Simulation summary

elemental silicon, lattice vacancy next to substitutional Ga (V<sub>Si</sub>–Ga<sub>Si</sub>), charge 0, spin 1/2, about Cs symmetry, nucleus: Si with 4 Si at 2.35 to 2.36 Å, 3.83 Å from the atom with the most spin, mean of 2 alike
functional: HSE06
remark: the isotropic part lacks core polarization
isotropic ²⁹Si hyperfine coupling a: -27.4 MHz
axial ²⁹Si hyperfine coupling b (A∥ = a + 2b): -4.76 MHz